## NbTaO3Se [P31m]
PBE+D3(BJ) results
density of electronic states g(E) within roughly 0.4 eV on either side of the Fermi level: 0.665 states/eV per atom
enthalpy of mixing ΔH_mix from the P3m1 end members Ta2O3Se and Nb2O3Se: -3.424 meV per atom

## Si2CGe [P3m1]
optB88-vdW results
density of electronic states g(E) within roughly 0.4 eV on either side of the Fermi level: 0.172 states/eV per atom

## VOCl, Se substituting for Cl in a sheet, 25% Se
r2SCAN results
density of electronic states g(E) within roughly 0.4 eV on either side of the Fermi level: 0.361 states/eV per atom
spin polarization around the Fermi energy: 99.99 %
total magnetization of the cell: 7 μ_B
max. atomic spin moment ms: 1.792 μ_B

## TiHf2N3 [C2/m], oxygen replacing nitrogen (O_N) (site 2 of 2), substitution level 1/15
PBEsol results
density of electronic states g(E) within roughly 0.4 eV on either side of the Fermi level: 0.387 states/eV per atom

## L10 PdPt, biaxially strained by -0.5% in the (001) plane
LDA results
remark: doubtful
density of electronic states g(E) within roughly 0.4 eV on either side of the Fermi level: 1.493 states/eV per atom

## ScBe5 [P6/mmm], neutral beryllium vacancy (V_Be) (6-fold site), simulation box of 36 atoms
LDA results
density of electronic states g(E) within roughly 0.4 eV on either side of the Fermi level: 0.311 states/eV per atom

## Si4GeC3 [P-43m]
PBE+D3(BJ) results
density of electronic states g(E) within roughly 0.4 eV on either side of the Fermi level: 0.122 states/eV per atom

## AuLa [Cmcm], yttrium replacing lanthanum (Y_La), substitution level 1/12
vdW-DF-C09 results
density of electronic states g(E) within roughly 0.4 eV on either side of the Fermi level: 0.829 states/eV per atom

## AuLi2Mg3 [P-3m1]
PBE results
density of electronic states g(E) within roughly 0.4 eV on either side of the Fermi level: 0.340 states/eV per atom

## RuTiO4 [P-421m], neutral ruthenium vacancy (V_Ru), simulation box of 24 atoms
revTPSS results
remark: doubtful: the average over energy may be far from the value at the Fermi level itself, and can even change the other way
density of electronic states g(E) within roughly 0.4 eV on either side of the Fermi level: 0.493 states/eV per atom

## TaNb2N3 [P-62m], neutral N vacancy, 36-atom cell
PBEsol results
density of electronic states g(E) within roughly 0.4 eV on either side of the Fermi level: 0.204 states/eV per atom

## ordered Hf0.75Ti0.25N [Pm-3m], neutral hydrogen interstitial (H_i), simulation box of 32 atoms
r2SCAN results
density of electronic states g(E) within roughly 0.4 eV on either side of the Fermi level: 0.344 states/eV per atom

## Cu3SbSe4 [I-42m]
PBE results
density of electronic states g(E) within roughly 0.4 eV on either side of the Fermi level: 0.474 states/eV per atom

## TiZrHf2N4 [Pmmm], carbon replacing nitrogen (C_N) (next to 4 Hf and 2 Ti), doped with 6.25% carbon
PBE results
density of electronic states g(E) within roughly 0.4 eV on either side of the Fermi level: 0.328 states/eV per atom

## L11 PtCu [R-3m], neutral Pt-on-Cu antisite, 32-atom cell
PBE results
density of electronic states g(E) within roughly 0.4 eV on either side of the Fermi level: 0.596 states/eV per atom

## ordered Ta0.5Nb0.5N [P-6m2]
r2SCAN results
density of electronic states g(E) within roughly 0.4 eV on either side of the Fermi level: 0.164 states/eV per atom